| Formula | Space group | Theory | Result |
|---|---|---|---|
| Ca1 O3 Sb1 | R3 | r²SCAN | total infrared intensity 4294 km/mol; maximum polar-mode LO frequency ωLO 707 1/cm |
| diamond cubic Si | Fd-3m | r²SCAN | total infrared intensity 0.00 km/mol |